We ran r²SCAN-D4//ωB97X-D3(BJ) on the Nb(OH) + O⁻ channel of DEA to gaseous NbO(OH) (remark: not checked against measurements) and found that its thermodynamic threshold energy at 0 K is 6.03 eV.
We ran dielectric-dependent r²SCAN hybrid on r²SCAN geometries on the perfect 60° dislocation in ZnTe (F-43m) (Burgers vector 1/2⟨110⟩, line along ⟨110⟩, glide plane (111), core structure: glide set, with a 5/7 ring and a single period, dipole array with cores 21 Å apart) (remark: the same calculation in HSE06 missed its lab check; the cell has little or no gap, so it may not be converged) and found that its highest occupied electronic state of the two cores, referenced to the bulk valence band edge (bulk E_g = 2.5 eV) is 0.82 eV and its lowest unoccupied state above the bulk valence band maximum, over both dislocation cores, for a bulk band gap of 2.5 eV is 1.35 eV.
We ran PBEsol on O2 Si1 (P3121) (α-quartz structure, uniaxial tension along [10-10], all other stress components relaxed) (remark: past the peak, where the crystal may have given way) and found that its σ_true at 42.5% tensile strain is 65.1 GPa.
When In (I4/mmm) (r²SCAN geometry) is calculated with HSE06 + Boltzmann transport with a constant mean free path (remark: the same calculation in r2SCAN missed its lab check; the mean Hall coefficient's sign depends on the scattering that is assumed), the ordinary low-field Hall coefficient R_H for B ∥ a at 295 K (negative for electrons) is -0.310 ×10⁻¹⁰ m³/C, the weak-field ordinary Hall constant at 295 K for a c-axis field (positive if hole-like) is 0.963 ×10⁻¹⁰ m³/C and the ordinary R_H at 295 K (low-field limit, directional average, negative if electron-like) is 0.115 ×10⁻¹⁰ m³/C.
We ran r²SCAN + transition-state theory with a kT/h prefactor on a Si dangling bond (backed by one Ge, one O and one Si) near the interface of HfO2/SiO2 on Si0.75Ge0.25(001) strained to Si (0.6 Å into the Si0.75Ge0.25 from interface 1, the upper (001) face of Si0.75Ge0.25 against SiO2, total charge 0, reaction: Si-H + HF → Si-F + H2) (remark: one path at one site in one model; not checked against measurements) and found that its log10 of the forward rate constant (s⁻¹) from the ZPE-corrected barrier at 125 °C is 4.5, its log10 of the forward rate constant (s⁻¹) from the ZPE-corrected barrier at 400 °C is 8.1, its decadic logarithm of the ZPVE-corrected rate constant of the reverse reaction in s⁻¹ at 125 °C is -18.0 and its decadic logarithm of the ZPVE-corrected rate constant of the reverse reaction in s⁻¹ at 400 °C is -5.1.
We ran ωB97X-D3(BJ) on gaseous LaCl2(NCO)⁺ (doublet, cation of: dichloro(isocyanato)lanthanum) and found that its La Hirshfeld charge is 1.25 e, its minimum Hirshfeld atomic charge q(Cl) is -0.21 e, its maximum Hirshfeld partial charge among the Cl atoms is -0.09 e, its Hirshfeld charge on the isocyanato ligand is 0.04 e, its Hirshfeld spin on La is 0.00 and its lowest Hirshfeld spin population on a single Cl atom is 0.00.
We ran transition-state theory on rev-vdW-DF2//r²SCAN+rVV10 on tetraisopropoxohafnium adsorbed on a full inhibitor layer of butanethiol (bound by BuSH → C4H9* + S* + ½ H2; 2.7 per nm²), less one molecule per cell, on clean W(110) (lateral cell area 1.48 nm², under 10 Pa of gas) (remark: not checked against measurements; with estimated vibrations) and found that its log10 of the equilibrium site occupancy (fraction of sites) by the intact molecule at 250 °C, neglecting reactions is -1.5.
When aqueous Si–C hydrolysis by H2O in SiC or SiCO modeled as a Si(OH)3-CH2SiH3 cluster (associative pathway in pure water, 4 extra explicit H2O) is calculated with LC-ωPBE-D3(BJ)/SMD//B3LYP-D4 (remark: this method missed its lab check; the change with temperature is unreliable), the decadic logarithm of the Eyring–Polanyi rate per bond in s⁻¹ at 80 °C in neat water is -17.2 and the decadic logarithm of the Eyring–Polanyi rate per bond in s⁻¹ at 160 °C in neat water is -13.7.
When the gas-phase protolysis Ru(C2H5)Cp(CO)2 + HCl → Ru(C2H5)Cl(CO)2 + CpH is calculated with PBE0-D3(BJ)//ωB97X-D3(BJ) (remark: the same calculation in ωB97M-V missed its lab check on transition metals' reaction enthalpies), the 298 K reaction enthalpy is 95.7 kJ mol⁻¹.
We ran r²SCAN+rVV10 on the reaction O-H* + MoCp2H2 → O-MoH2(C5H5)* + CpH (MoCp2H2 = bis(cyclopentadienyl)dihydridomolybdenum) on hydroxylated monoclinic ZrO2(-111), with 4.5 bridging OH per nm² (1.33 nm² cell) (remark: not checked against measurements) and found that its ΔE, separated reactants → adsorbed products is 0.06 eV, its reaction energy from the separated reactants to the separated products is 0.14 eV and its ΔE_des (gaseous product) is 0.07 eV.
When tricarbonyl(trimethylenemethane)ruthenium adsorbed on a full inhibitor layer of acetic acid (bound by AcOH + OH* → C2H3O2* + H2O; 5.6 per nm²), less one molecule per cell, on Cu2O(100) with 5.6 bridging OH/nm² (model of native copper oxide) (A = 1.43 nm² per cell) is calculated with rev-vdW-DF2//r²SCAN+rVV10 (remark: not checked against measurements), the non-dissociative adsorption energy (negative if bound) is -0.56 eV.
We ran r²SCAN on HSE06 geometries on V_Zr in O4 Si1 Zr1 (I41/amd) (charge -3, spin 1/2, about Cs symmetry, nucleus: O with 1 Si at 1.61 Å and 2 Zr at 2.15 to 2.30 Å, 2.73 Å from the atom with the most spin, mean of 2 alike) (remark: this charge is never the stable one; the state is in doubt; in a test radical the isotropic part was over 25% off the all-electron value) and found that its ¹⁷O Fermi contact term is -2.32 MHz and its anisotropic ¹⁷O hyperfine coupling constant b (A∥ = a + 2b) is -5.60 MHz.
We ran r²SCAN+rVV10 on tetragonal (P4mm) PbTiO3(001) sandwiched between short-circuited Pt(001) electrodes (13 cation planes thick, ending in TiO2, fcc Pt strained to fit the film, abrupt single-domain model, planes counted from the interface that the polarization points away from) (remark: not checked against measurements) and found that its out-of-plane polar off-centering of cations relative to anions in cation plane 13 is 0.38 Å.
When an isolated pair of neutral F and Kr atoms (lowest electronic state found, relative to the separate atoms) is calculated with scalar-relativistic PBE0 (remark: not checked against measurements), the interaction potential at an internuclear distance of 1 Å is 48.80 eV, the interaction potential at an internuclear distance of 1.1 Å is 29.92 eV, the interaction potential at an internuclear distance of 1.2 Å is 18.81 eV, the interaction potential at an internuclear distance of 1.3 Å is 12.09 eV, the interaction potential at an internuclear distance of 1.4 Å is 7.838 eV and the interaction potential at an internuclear distance of 1.5 Å is 5.041 eV.
We ran r2SCAN on a Ga atom (bonded to 5 O; to 4 O without the defect; 3.33 Å from the defect) at an O vacancy holding one H (charge +1; as H on metal; the missing O was bonded to 4 In; nearest metals In at 2.0 Å, In at 2.3 Å, In at 2.4 Å, In at 2.4 Å and In at 3.4 Å) in amorphous In-Ga-Zn oxide (In:Ga:Zn = 3:1:2) (remark: such values missed their lab check; a learned potential made the glass; the structure isn't a minimum in HSE06; includes a lasting rearrangement of the glass; the sign means little, as η is near 1) and found that its NQCC C_Q for Ga-71 is 22.6 MHz and its quadrupolar asymmetry is 0.98.
We ran LAK on r²SCAN geometries on an O atom (bonded to 1 Ga and 3 Zn; 4.00 Å from the defect) at an O vacancy (charge 0; the missing O was bonded to 2 Ga and 1 Zn; nearest metals Zn at 1.6 Å, Ga at 1.6 Å, Ga at 2.7 Å, Zn at 3.7 Å and Ga at 3.7 Å) in amorphous Ga-Zn-O with Ga:Zn = 1:1 (remark: such values missed their lab check; a learned potential made the glass) and found that its C_Q (e²qQ/h) of ¹⁷O is -4.40 MHz.
When Al on Ga's site at the threading mixed (a+c) dislocation in GaN (P63mc) (Burgers vector 1/3⟨11-23⟩, line along [0001], glide plane (1-100), lowest core structure found, one defect per 10.4 Å of line) is calculated with HSE06 on r²SCAN geometries (remark: the same calculation in r2SCAN missed its lab check in Si; may not be converged with the cell's size; the clean core glided as it trapped holes), the defect–dislocation binding energy at E_F = E_V + 1 eV, positive for attraction is 0.15 eV and the defect–dislocation binding energy at E_F = E_V + 2.79 eV, positive for attraction is 0.15 eV.
When an O atom (bonded to 1 In, 2 Ga and 1 Zn; 2.91 Å from the defect) at an O vacancy (charge +2; the missing O was bonded to 1 In and 2 Zn; nearest metals In at 2.1 Å, Zn at 2.3 Å, Zn at 3.0 Å, Ga at 3.3 Å and Zn at 3.4 Å) in amorphous In-Ga-Zn oxide (In:Ga:Zn = 1:3:6) is calculated with HSE06 on r²SCAN geometries (remark: such values missed their lab check; a learned potential made the glass), the C_Q (e²qQ/h) of ¹⁷O is 2.17 MHz.
We ran LDA on polar Pca2₁ ZrO2 with cation-site Sc and anion-site F fractions of 12.5% and 6.25% respectively (0 GPa, one Zr28Sc4O60F4 quasirandom supercell, spatially uniform +P to −P switching, tetragonal pathway) (remark: not checked against measurements) and found that its energy barrier for polarization reversal is 43.8 meV per formula unit, its energy of the switched state relative to the initial state, with the dopant sites unchanged is 5.6 meV per formula unit and its ferroelectric polarization P_s along c, half of the total reversal 2P_s is 51.2 μC/cm2.
We ran PBEsol on r²SCAN geometries on Mo diffusing by the vacancy mechanism in N1 Nb1 (P-6m2) (Nb-substitutional, in a pair with V_Nb, rich limits at Δμ_i = 0 or zero vacancy formation energy, whichever is reached first, without other compounds) (remark: the same calculation in r2SCAN missed its lab check; diffusion in real samples may be far faster) and found that its E_a for diffusion, equilibrium c_v, Nb-rich is 6.88 eV and its E_a for diffusion, equilibrium c_v, N-rich is 4.22 eV.
When the gas-phase reaction H2O + SiF(OSiH3)3 → HF + Si(OH)(OSiH3)3 (second reactant: a molecular model of a fluoride; surface modeled: silica) is calculated with PBE0-D3(BJ)//ωB97X-D3(BJ) (remark: not checked against measurements), the 298 K reaction enthalpy is 38.1 kJ mol⁻¹.
We ran ωB97M-V//ωB97X-D3(BJ) on the gas-phase ion-pair formation e⁻ + AlCl3(NCMe) → AlCl3⁻ + MeCN⁺ + e⁻ (NCMe: acetonitrile) (remark: not checked against measurements) and found that its thermodynamic threshold energy at 0 K is 11.84 eV.
When the etch reaction Ir(s) + 2 Hhfac(g) → Ir(hfac)2(g) + H2(g) of crystalline Ir (Fm-3m) is calculated with RPBE//r²SCAN+rVV10 (remark: only r2SCAN+rVV10 has a lab check's verdict), the energy change of the overall reaction per etched atom is 2.43 eV.
When (ethylcyclopentadienyl)(pyrrolyl)ruthenium adsorbed on a full inhibitor layer of butanethiol (bound by BuSH → C4H9S* + ½ H2; 5.7 per nm²), less one molecule per cell, on bare Ru(0001) (1.57 nm² cell, gas at 10 Pa) is calculated with transition-state theory on optB88-vdW//r²SCAN+rVV10 (remark: not checked against measurements; with estimated vibrations), the log10 of the equilibrium site occupancy (fraction of sites) by the intact molecule at 250 °C, neglecting reactions is -6.4.
When a Ga atom (neighbours O at 1.84, 1.87, 1.88 and 1.88 Å; nearest metal Ga at 3.23 Å; 4.31 Å from the defect) at an O vacancy holding one H (charge 0; as H on metal; the missing O was bonded to 2 In and 2 Ga; nearest metals In at 1.7 Å, Zn at 1.8 Å, Ga at 2.2 Å, Ga at 3.2 Å and Ga at 3.6 Å) in amorphous In-Ga-Zn oxide (In:Ga:Zn = 2:3:1) is calculated with r2SCAN (remark: a learned potential made the glass; it may ionize in a larger cell; this form is never the stable one in HSE06), the l = 0 component of the spin population in the atom's PAW augmentation sphere is 0.006 electrons, the p component of the local spin magnetization in the PAW sphere is 0.004 electrons and the d-projected spin population within the atomic PAW sphere is 0.001 electrons.
We ran HSE06 on a vacancy of Ga in InGaZnO4 (P2/m) (Ga and Zn ordered in rows, charge -2, spin 1/2, about Cs symmetry, nucleus: O with 2 Zn at 1.97 Å and 1 Ga at 2.15 Å, with the most spin) (remark: this charge is never the stable one; a lower, rearranged state exists; the state is in doubt) and found that its ¹⁷O Fermi contact term is -51.2 MHz, its anisotropic ¹⁷O hyperfine coupling constant b (A∥ = a + 2b) is -128 MHz, its e²qQ/h for ¹⁷O is -14.3 MHz, its η_EFG is 0.06, its spin-up minus spin-down electron count in the atom's Voronoi cell is 0.875 electrons and its local s-channel spin population (PAW-sphere projection) is 0.013 electrons.
We ran transition-state theory on ωB97M-V//r²SCAN+rVV10 on the reaction Si-H* + SiMe3(NMe2) → Si-SiMe3* + HNMe2 (SiMe3(NMe2) = (dimethylamino)trimethylsilane) on H-terminated Si(100)-(2×1), one H per surface dimer atom (lateral cell area 1.18 nm², under 10 Pa of gas) (remark: r2SCAN+rVV10 missed its lab check on sticking probabilities) and found that its log10 of the net rate per site in s⁻¹ at 150 °C, ignoring competing reactions is -13.7, its log10 of the net rate per site in s⁻¹ at 250 °C, ignoring competing reactions is -11.4, its log10 of the net rate per site in s⁻¹ at 350 °C, ignoring competing reactions is -9.9 and its log10 of the net rate per site in s⁻¹ at 450 °C, ignoring competing reactions is -8.7.
When atomic F adsorbed on Pt(111), with a quarter layer of O in fcc hollows (2×2) (adsorbate loading of 0.94 per nm²) is calculated with vdW-DF2 (remark: not checked against measurements), the E_ads (negative for stable adsorption) is -2.90 eV and the adsorption energy relative to ½ F2 is -1.99 eV.
When a bilayer heterojunction with a WS2 top layer and a polar CuGaP2Se6 bottom layer (2×2 overlayer on a 1×1 polar substrate strained to fit, Cu side up, substrate P↑ (toward WS2)) is calculated with rev-vdW-DF2 (remark: not checked against measurements), the VB offset (positive when the WS2 edge lies above the polar layer's) is -0.282 eV, the valence band maximum of WS2 relative to the vacuum level below the polar layer is -6.175 eV, the conduction band offset ΔE_c (WS2 minus polar layer) is 0.661 eV and the WS2 conduction band edge position versus the vacuum level outside the polar layer's bottom surface is -4.282 eV.
We ran r²SCAN+rVV10//rev-vdW-DF2 on the reaction Sc(CH3CH(CH2)CH3)Cp2* + H* → ScCp2* + CH3CH(CH3)CH3* on Al/Sc-terminated Al3Sc(111) (remark: this method puts whole depositions too far uphill; a pose with a barely broken bond is lower) and found that its reaction energy with each species adsorbed separately is -0.76 eV.
When the gas-phase dissociation BMeBr⁺ → BMe⁺ + Br is calculated with ωB97M-V//ωB97X-D3(BJ) (remark: not checked against measurements), the fragmentation energy at 0 K is 5.42 eV.
We ran r²SCAN+rVV10 on wurtzite AlN alloyed with Y at 8.33% of cation sites, with Y filling contiguous (0001) planes in turn (variable-cell relaxation to zero stress, Al44Y4N48 supercell) and found that its calculated density is 3.511 g/cm^3, its effective polar phonon frequency normal to the c axis is 634 cm⁻¹ and its effective polar-mode frequency along the c-axis is 587 cm⁻¹.